Computed values

r2SCAN+rVV10 predicts that a gain peak (mostly the antisymmetric C-H stretch of CH3 bonded to O) in the infrared difference spectrum (after less before, reacting groups only, field normal to the surface, 20 cm-1 line width) of the step O-Hf(OMe)3* → O-HfH(OMe)2* + H2C=O (earlier: Hf(OMe)4 monomer binds at O-H and loses OMe as MeOH) on α-cristobalite SiO2(101) surface with 4.9 single silanol groups per nm² (supercell cross-section 1.6 nm²) (remark: not checked against measurements; the product may have lower forms) has an increase in infrared intensity per cell (equivalent single line of the same height) of 6.8 km/mol.